First-principles data

crystal & symmetry & method & result \\
\hline
MnFe$_5$Ir$_2$ & P4/mmm & DFT-r2SCAN & mass density 11.64 g cm⁻³; energy above the convex hull of competing phases 52 meV atom⁻¹; E$_{coh}$ 5.26 eV/atom; DOS at the Fermi level 0.60 per eV per atom \\
InHf$_3$N$_2$ & P6$_3$/mmc & DFT-r2SCAN & mass density 12.53 g cm⁻³; E$_{coh}$ 6.55 eV/atom; DOS at the Fermi level 0.391 per eV per atom \\
Sc$_4$Zr$_3$N$_8$ & R$\bar{3}$m & DFT-r2SCAN & mass density 5.09 g cm⁻³; energy above the convex hull of competing phases 144 meV atom⁻¹; E$_{coh}$ 6.63 eV/atom \\
La2N3 & Cmcm & DFT-r2SCAN & mass density 6.40 g cm⁻³; energy above the convex hull of competing phases 33 meV atom⁻¹; E$_{coh}$ 5.65 eV/atom; DOS at the Fermi level 0.39 per eV per atom \\
Al$_{12}$Si & Im$\bar{3}$ & DFT-r2SCAN & mass density 2.71 g cm⁻³; energy above the convex hull of competing phases 128 meV atom⁻¹; E$_{coh}$ 3.55 eV/atom; DOS at the Fermi level 0.41 per eV per atom \\
Zr$_4$Ge$_3$Si$_4$P & Amm2 & DFT-r2SCAN & mass density 5.81 g cm⁻³; energy above the convex hull of competing phases 108 meV atom⁻¹; E$_{coh}$ 5.35 eV/atom; DOS at the Fermi level 0.38 per eV per atom \\
MgHf2ZnAl8 & Pmm2 & DFT-r2SCAN & mass density 5.48 g cm⁻³; E$_{coh}$ 3.98 eV/atom; DOS at the Fermi level 0.394 per eV per atom \\
Y3ReO7 & C2221 & DFT-r2SCAN & mass density 6.48 g cm⁻³; energy above the convex hull of competing phases 21 meV atom⁻¹; E$_{coh}$ 6.81 eV/atom \\
La$_2$Hf$_2$O$_5$S$_2$ & I4/mmm & DFT-r2SCAN & mass density 6.62 g cm⁻³; energy above the convex hull of competing phases -11 meV atom⁻¹; E$_{coh}$ 7.15 eV/atom \\
Fe$_3$AlN$_4$ & P$\bar{4}$m2 & DFT-r2SCAN & mass density 4.78 g cm⁻³; energy above the convex hull of competing phases 32 meV atom⁻¹; E$_{coh}$ 5.08 eV/atom \\
Ca2Bi2Mg2O9 & P-3c1 & DFT-r2SCAN & mass density 5.83 g cm⁻³; energy above the convex hull of competing phases 34 meV atom⁻¹; E$_{coh}$ 4.64 eV/atom \\
IrPd$_{11}$Au$_4$Sn$_{13}$Sb$_3$ & P3m1 & DFT (LDA) & mass density 10.62 g cm⁻³; energy above the convex hull of competing phases 28 meV atom⁻¹; DOS at the Fermi level 0.48 per eV per atom \\
NiZnSb & Pnma & DFT-r2SCAN & mass density 8.00 g cm⁻³; energy above the convex hull of competing phases 112 meV atom⁻¹; E$_{coh}$ 3.02 eV/atom; DOS at the Fermi level 0.40 per eV per atom \\
MgAl$_2$TiO$_6$ & R3 & r2SCAN+U & mass density 3.96 g cm⁻³; energy above the convex hull of competing phases 43 meV atom⁻¹ \\
PbV$_2$O$_7$ & P$\bar{3}$1c & DFT-r2SCAN & mass density 3.96 g cm⁻³; energy above the convex hull of competing phases 49 meV atom⁻¹; E$_{coh}$ 5.23 eV/atom \\
ZnPt$_3$O$_6$ & Cmmm & DFT-r2SCAN & mass density 11.06 g cm⁻³; energy above the convex hull of competing phases -33 meV atom⁻¹; E$_{coh}$ 4.41 eV/atom \\